Computed values

Calculations on La2RuAgC [P4/mmm, No. 123] with DFT (r2SCAN) yield a La 5d contribution to N(E_F) in states per eV per La atom of 0.59, a La 4f contribution to N(E_F) in states per eV per La atom of 0.058, a Ru 4d contribution to N(E_F) in states per eV per Ru atom of 0.49, an Ag 4d contribution to N(E_F) in states per eV per Ag atom of 0.048 and a C 2p contribution to N(E_F) in states per eV per C atom of 0.17.
Calculations on TaFeSi [Cmcm] with DFT (r2SCAN) yield a Ta 5d contribution to N(E_F) in states per eV per Ta atom of 0.51, a Fe 3d contribution to N(E_F) in states per eV per Fe atom of 0.72 and a Si 3p contribution to N(E_F) in states per eV per Si atom of 0.10.
With DFT (r2SCAN), we obtain for Ti10CuSb5 [I422, No. 97] a Ti 3d contribution to N(E_F) in states per eV per Ti atom of 0.93, a Cu 3d contribution to N(E_F) in states per eV per Cu atom of 0.16, a Sb 5s contribution to N(E_F) in states per eV per Sb atom of 0.007 and a Sb 5p contribution to N(E_F) in states per eV per Sb atom of 0.064.
Calculations on Sc2Pd2Au [P4/mbm, No. 127] with DFT (r2SCAN) yield a Sc 3d contribution to N(E_F) in states per eV per Sc atom of 1.08, a Pd 4d contribution to N(E_F) in states per eV per Pd atom of 0.13 and an Au 5d contribution to N(E_F) in states per eV per Au atom of 0.064.
Calculations on La4BiSbN [Cmcm, No. 63] with r²SCAN+rVV10 yield a N 2p contribution to N(E_F) in states per eV per N atom of 0.087.
With DFT (r2SCAN), we obtain for Zr3TiZn4 [P4/mmm, No. 123] a Zr 4d contribution to N(E_F) in states per eV per Zr atom of 0.29, a Ti 3d contribution to N(E_F) in states per eV per Ti atom of 0.34 and a Zn 3d contribution to N(E_F) in states per eV per Zn atom of 0.004.
Calculations on Ni5GaAl2 [Cmmm] with DFT (r2SCAN) yield a Ni 3d contribution to N(E_F) in states per eV per Ni atom of 0.56, a Ga 4s contribution to N(E_F) in states per eV per Ga atom of 0.040, a Ga 4p contribution to N(E_F) in states per eV per Ga atom of 0.18 and an Al 3p contribution to N(E_F) in states per eV per Al atom of 0.30.
With DFT (r2SCAN), we obtain for CaY2Au4Zn [R-3m, No. 166] a Ca 3d contribution to N(E_F) in states per eV per Ca atom of 0.35, an Y 4d contribution to N(E_F) in states per eV per Y atom of 0.82, an Au 5d contribution to N(E_F) in states per eV per Au atom of 0.062 and a Zn 3d contribution to N(E_F) in states per eV per Zn atom of 0.005.
Calculations on SrCo5P3 [Cmcm, No. 63] with DFT (r2SCAN) yield a Sr 4d contribution to N(E_F) in states per eV per Sr atom of 0.13, a Co 3d contribution to N(E_F) in states per eV per Co atom of 0.51 and a P 3p contribution to N(E_F) in states per eV per P atom of 0.11.
With DFT (r2SCAN), we obtain for Pt7InSb2 [I4/mmm, No. 139] a Pt 5d contribution to N(E_F) in states per eV per Pt atom of 0.23, an In 5s contribution to N(E_F) in states per eV per In atom of 0.096, an In 5p contribution to N(E_F) in states per eV per In atom of 0.15, a Sb 5s contribution to N(E_F) in states per eV per Sb atom of 0.030 and a Sb 5p contribution to N(E_F) in states per eV per Sb atom of 0.27.
With DFT (r2SCAN), we obtain for Y3NbPt12 [P4/mmm, No. 123] an Y 4d contribution to N(E_F) in states per eV per Y atom of 0.13, a Nb 4d contribution to N(E_F) in states per eV per Nb atom of 0.21 and a Pt 5d contribution to N(E_F) in states per eV per Pt atom of 0.46.
With DFT (r2SCAN), we obtain for LiCaHg [Cmcm, No. 63] a Ca 3d contribution to N(E_F) in states per eV per Ca atom of 0.65 and a Hg 5d contribution to N(E_F) in states per eV per Hg atom of 0.007.